DFT results

r2SCAN meta-GGA gives MgB2O4 (magnesium metaborate) (P2_1/c, No. 14) a magnetic moment of 0.00 μB/atom.